DFT results

[r2SCAN] Zr₂MoSi₂ (space group P4/mbm): Zr 4d orbital occupancy per atom = 3.1, mean energy of the filled zirconium 4d states measured from the Fermi level = -2.49 eV, Mo 4d orbital occupancy per atom = 5.4, mean energy of the filled molybdenum 4d states measured from the Fermi level = -1.95 eV, Si 3p orbital occupancy per atom = 2.9, mean energy of the filled silicon 3p states measured from the Fermi level = -3.46 eV
[r2SCAN] Y₂MgSn (space group P4/mmm): Y 4d orbital occupancy per atom = 2.3, mean energy of the filled yttrium 4d states measured from the Fermi level = -1.71 eV, Sn 5s orbital occupancy per atom = 1.4, mean energy of the filled tin 5s states measured from the Fermi level = -7.81 eV, Sn 5p orbital occupancy per atom = 3.3, mean energy of the filled tin 5p states measured from the Fermi level = -2.51 eV
[r2SCAN+rVV10] Y₇BCl₁₂ (space group R3̄): Y 4d orbital occupancy per atom = 1.7, mean energy of the filled yttrium 4d states measured from the Fermi level = -3.64 eV, B 2p orbital occupancy per atom = 2.7, mean energy of the filled boron 2p states measured from the Fermi level = -1.81 eV, Cl 3p orbital occupancy per atom = 5.4, mean energy of the filled chlorine 3p states measured from the Fermi level = -6.07 eV
[r2SCAN+rVV10] γ-NaAsSe₂: As 4s orbital occupancy per atom = 1.8, As 4s-band center vs. VBM (occupied states) = -10.25 eV, As 4p orbital occupancy per atom = 2.8, Se 4p orbital occupancy per atom = 4.6, Se 4p-band center vs. VBM (occupied states) = -1.97 eV